Calculated properties

Task: estimate the r2SCAN result for TiMo2C2 (P-3m1).
Answer: heat of formation -0.51 eV/atom

Task: estimate the r²SCAN with independent particles and HSE06's gap, at 589 nm result for FrH (Fm-3m).
Answer: birefringence at 589 nm (if below the direct band gap) 0.000 and index of refraction at λ = 589 nm (if hν is below the direct bandgap) 1.86

Q: What does HSE06 give for AgCd2AsI2 (I-4m2)?
A: The theoretical direct band gap is 1.67 eV and the theoretical Eg (with SOC) is 1.54 eV.

Q: What does HSE06 give for Si8BC8P (P3m1) (carriers: electrons)?
A: The smallest HSE06 direct gap between the first and second conduction bands near the band edge (up to 5 eV) is 0.40 eV.